Calculated properties

Task: estimate the r2SCAN result for the recoil ejection of Cl from the surface of H-terminated Si(111) (initially one H per surface Si) with 7.8 H atoms per nm² replaced by Cl (outermost Cl atom with 1 Cl-Si bond to the surface, recoil along the outward surface normal, 1.15 nm² cell, 0 K) (remark: Bader's method divides the host's own bonds unreliably).
Answer: average QTAIM charge of the Si atoms directly bonded to it before the impulse 0.62 e